First-principles data

## Cd4OSe2S (Pc)
B1WC results
calculated VBM–CBM gap: 1.32 eV

## Ta3WTi2C6 (P-1), neutral Ta vacancy (site 2 of 2), 24-site supercell
HSE03+SOC results
electronic DOS in a window of about ±0.4 eV centered on the Fermi energy: 0.226 states/eV per atom

## Mg2ZnSi (Amm2)
MS-PBEl results
electronic DOS in a window of about ±0.2 eV centered on the Fermi energy: 0.271 states/eV per atom
average band velocity magnitude at EF: 8.953 10⁵ m/s

## Pt5NiAs (Pmmm), substitutional Ga on the As site, 1 of 4 replaced
HSE06 results
remark: doubtful: it includes the strain energy of another functional's geometry
substitution energy: -1.02 eV